First-principles data

## clean (-111) face of HfO2 in the monoclinic phase, C atom (bonded to H and 2 C) of intact adsorbed hexafluoroacetylacetone (enol), θ = 0.76 nm⁻²
PBEsol ΔSCF on r2SCAN+rVV10 geometries results
remark: not checked against measurements; at best metastable, as a reacted form is lower
ΔBE(C 1s) vs. C bonded to H and 2 C in Hhfac(g): -2.05 eV

## InGaZnO4 in P2/m, interstitial N, Ga and Zn ordered in rows, charge +1, spin 1, about Cs symmetry, nucleus: O with 2 Ga at 1.87 to 2.06 Å and 2 Zn at 1.98 to 1.99 Å, 3.57 Å from the atom with the most spin
DD-PBE0 on HSE06 geometries results
remark: this charge is never the stable one
¹⁷O isotropic hyperfine coupling constant: -3.26 MHz
¹⁷O axial hyperfine parameter b with A∥ = a + 2b: -1.26 MHz
nuclear quadrupole coupling constant of ¹⁷O: -2.56 MHz
∫(ρ↑ − ρ↓) dV over the atom's Voronoi cell: 0.015 electrons

## alpha-quartz SiO2 in P3221, C–Ga complex (C_{Si}–Ga_{Si}), charge -1, C1 symmetry, local vibrational mode: the 2nd highest of 5, in a phonon gap
r2SCAN results
tilt of the defect C atom's oscillation direction away from the c-axis: 55 °

## silicon (100) surface, 2×1 dimer reconstruction, with one chlorine atom on each dimer atom, reaction Ge2H6 → GeH2(GeH3)* + H* (opening one of the surface's Si-Si bonds), surface cell area 1.18 nm²
optB88-vdW//r2SCAN+rVV10 results
remark: r2SCAN+rVV10 missed its lab check on barriers; a lower path may exist
barrier height measured from the adsorbed state: 2.08 eV
saddle-point energy relative to the isolated reactants: 1.74 eV

## V_Si near SiO2/4H-SiC on the polar (0001) and (000-1) faces, 0.7 Å into the 4H-SiC from interface 1, the Si face, (0001), of 4H-SiC against SiO2, at a site bonded to 3 C + 1 O
HSE06 results
remark: one site in one model; the defect moves or rebonds away from this site
M_tot (spin) for charge state +2: 0.00 μ_B
shortest O-C distance across the vacancy in charge state +2: 1.30 Å

## uncovered (110) face of molybdenum, C atom (bonded to 2 H, C and I) of intact adsorbed EtI, θ = 0.89 nm⁻²
r2SCAN ΔSCF on r2SCAN+rVV10 geometries results
remark: not checked against measurements; at best metastable, as a reacted form is lower
core-level C 1s binding-energy shift (relative to C bonded to 2 H, C and I in gaseous EtI, after adding the adsorbate-free surface's work function): -3.26 eV
initial-state part of the C 1s shift (relative to C bonded to 2 H, C and I in gaseous EtI, after adding the adsorbate-free surface's work function): 0.45 eV
final-state (screening) part of the C 1s shift (relative to C bonded to 2 H, C and I in gaseous EtI, after adding the adsorbate-free surface's work function): -3.71 eV

## Ru(0001), with a full layer of H in fcc hollows, C atom (in C11H24HfN3, which has no bond to the surface; bonded to H, 2 C and Hf; one of 5 alike) of reacted HfCp(NMe2)3 (turned into C11H24HfN3 (with H from the slab, with no bond to the surface)), coverage 0.99 per nm²
r2SCAN ΔSCF on r2SCAN+rVV10 geometries results
remark: not checked against measurements; other products may be lower
initial-state part of the C 1s shift (relative to C bonded to H, 2 C and Hf in gaseous HfCp(NMe2)3, after adding the adsorbate-free surface's work function): 2.32 eV

## gas-phase reaction SiCl2(PH3) → SiCl2 + PH3
a collision-limit estimate on ωB97M-V//PBE0-D3(BJ) results
remark: not checked against measurements; at the collision or kT/h limit
log₁₀ of the upper-bound high-pressure-limit rate coefficient in s⁻¹ at 200 °C: 13.0
log₁₀ of the upper-bound high-pressure-limit rate coefficient in s⁻¹ at 300 °C: 13.1
log₁₀ of the upper-bound high-pressure-limit rate coefficient in s⁻¹ at 400 °C: 13.1